With r²SCAN+rVV10, we obtain for Bi₈Zn₃La₄ [I4̄2m] a mass per unit volume of 9.15 g cm⁻³, a formation energy with respect to competing phases of 22 meV per atom, a cohesive energy (E_coh) of 3.51 eV/atom and a total DOS at the Fermi energy of 0.27 per eV per atom.

With r²SCAN, we obtain for AgY₂S [R3̄m] a mass per unit volume of 5.55 g cm⁻³, a formation energy with respect to competing phases of 90 meV per atom, a cohesive energy (E_coh) of 4.72 eV/atom and a total DOS at the Fermi energy of 0.61 per eV per atom.